Within HSE06 ΔSCF on r²SCAN+rVV10 geometries, an O atom (bonded to V; accepting an H bond from O) of intact adsorbed VOCl3 on α-cristobalite SiO2(101) with 4.9 single silanols per nm² (coverage 0.61 per nm²) (remark: its lab check passed, but had no case like this) is found to have an O 1s BE (vs. E_vac of the adsorbate-free surface, one-point calibration to experiment) of 537.70 eV and a ΔE_B(O 1s) relative to the substrate line of -0.25 eV.